First-principles data

We ran SOGGA on GeLi₂S₄Si in Fmm2 and found that its calculated VBM–CBM gap is 1.36 eV.
We ran GGA-PBEsol on Al3PN2 in P3m1 (remark: without LO-TO splitting) and found that its highest Γ-point phonon frequency is 691 cm⁻¹.